isolated Ir atom adsorbed at the B-type ledge of Pd(111) (triangular microfacet geometry) by RPBE (remark: the adatom is metastable, as it's lower once it enters or rearranges the surface; the slab's magnetism may be an artefact) => energy at the lower step edge relative to the terrace -1.070 eV